DFT results

SevenNet-l3i5 (machine-learned potential) run on 1T-niobium disulfide, S-site Br (Br_S), 1 in 18 (remark: doubtful: it includes the strain energy of another functional's geometry) finished: substitution energy = -0.3 eV
GGA-PBEsol run on CoPt3 (Pm-3m), Hf substituting for Co, 1 in 8 finished: substitution energy = -3.6 eV
r²SCAN run on Ge1 Si5 (#6), Ge-site Al (Al_Ge), 1 in 8 (remark: doubtful) finished: substitution energy = 0.6 eV
HSE run on Hf2Ni12P7 (P-6), Zr substituting for Hf (18-fold site), 1 in 4 finished: substitution energy = -0.4 eV